Simulation summary

1. ZrPtS₂Se₂, isolated sheet, uniaxially strained in-plane by +1.5%, normal to a shortest lattice vector: DFT-PBE (remark: doubtful) E_vac − E_CBM 4.8 eV
2. InS, isolated sheet, uniaxially strained in-plane by +1.5%, normal to a shortest lattice vector, remaining dimensions unchanged: PBE+SOC E_vac − E_CBM 4.2 eV
3. ordered W₀.₅Mo₀.₅O₃, isolated sheet, +1.5% in-plane biaxial strain: DFT-PBEsol (remark: doubtful) E_vac − E_CBM 6.9 eV
4. CdTeMoO₆, isolated sheet, uniaxially strained in-plane by +3%, normal to a shortest lattice vector: DFT (LDA) E_vac − E_CBM 5.0 eV
5. Sb₆SSe₂Te₆, isolated sheet: DFT-PBE (remark: doubtful) E_vac − E_CBM 4.2 eV
6. ordered In₀.₅Ga₀.₅Te, isolated sheet: HSE06@PBE E_vac − E_CBM 3.9 eV
7. SnZrS4, sheet: DFT-PBEsol E_vac − E_CBM 6.3 eV
8. CaH₄CdO₄, isolated sheet: HSE03 E_vac − E_CBM 1.5 eV
9. GeBi₂Te₄, isolated sheet, +1% in-plane biaxial strain: DFT-PBEsol (remark: doubtful) E_vac − E_CBM 5.0 eV
10. WSSe, isolated sheet: HSE06@PBE (remark: doubtful) E_vac − E_CBM 3.8 eV
11. GeSb₂STe₃, isolated sheet, uniaxially strained in-plane by -1.5%, normal to a shortest lattice vector: DFT-r2SCAN (remark: doubtful) E_vac − E_CBM 4.5 eV
12. BiSbSe2Te, sheet, +4% uniaxial strain along a shortest lattice vector: DFT-PBEsol E_vac − E_CBM 5.0 eV
13. PbSe, sheet: DFT-r2SCAN E_vac − E_CBM 3.0 eV
14. GeSb₂Se₂Te₂, isolated sheet, uniaxial strain ε_xx = -1.5%, x ∥ shortest lattice vector: DFT (LDA) (remark: doubtful) E_vac − E_CBM 5.7 eV
15. BiSbTe₃, isolated sheet: HSEsol (remark: doubtful) E_vac − E_CBM 4.4 eV
16. VOBr, isolated sheet, +1.5% in-plane biaxial strain: DFT-HSE06 (remark: doubtful: this k-mesh is coarse for a metal) E_vac − E_CBM 4.5 eV
17. GeSb₂S₄, isolated sheet: DFT-PBEsol (remark: doubtful) E_vac − E_CBM 5.9 eV
18. PbO, isolated sheet: DFT (LDA) (remark: doubtful) E_vac − E_CBM 2.5 eV
19. GaTe, sheet, +0.5% biaxial strain in its plane: DFT-PBEsol E_vac − E_CBM 3.6 eV
20. ordered GeTe₀.₇₅S₀.₂₅, isolated sheet, +1.6% in-plane biaxial strain: DFT-PBE E_vac − E_CBM 3.5 eV
21. InGaS₃, isolated sheet, using the InGaSe₃ cell parameters: HSE03 (remark: doubtful) E_vac − E_CBM 6.3 eV
22. ordered PbS₀.₅Se₀.₅, isolated sheet, -1.5% in-plane biaxial strain: WC (remark: doubtful) E_vac − E_CBM 3.1 eV
23. InSe, isolated sheet: r2SCAN+SOC E_vac − E_CBM 4.3 eV
24. WMo₂S₄TeSe, isolated sheet: PBE0@PBE (remark: doubtful) E_vac − E_CBM 2.9 eV
25. Bi₃SbS₆, isolated sheet: DFT-PBEsol (remark: doubtful) E_vac − E_CBM 5.3 eV
26. ScSbSeTe₂, isolated sheet: DFT-PBE (remark: doubtful) E_vac − E_CBM 4.7 eV
27. ordered W₀.₅Mo₀.₅S₂, isolated sheet, -0.5% in-plane biaxial strain: PBE0@PBE E_vac − E_CBM 3.4 eV
28. As₂S₃, isolated sheet, uniaxially strained in-plane by -2%, normal to a shortest lattice vector: PBE+D4 E_vac − E_CBM 3.7 eV
29. AuCl, isolated sheet, using the AuBr cell parameters: revPBE+D3(BJ) E_vac − E_CBM 3.7 eV
30. In₈Te₄Se₃S, isolated sheet, +3% in-plane biaxial strain: DFT-PBEsol (remark: doubtful) E_vac − E_CBM 4.5 eV
31. CdCl₂, isolated sheet, +0.8% in-plane biaxial strain: DFT-PBE E_vac − E_CBM 4.3 eV
32. H₂ZnO₂, isolated sheet, +0.5% in-plane biaxial strain: PBE+D3 E_vac − E_CBM 1.2 eV